Q: What does PET-OMat-S (machine-learned potential) give for SnP (#194) (input structure: wurtzite (B4))?
A: The E − E(I4mm) is 59.53 meV/atom.

Task: estimate the PBE+D3(BJ) result for InSb3Se2Te4 (#8).
Answer: atomic volume 29.3 Å³/atom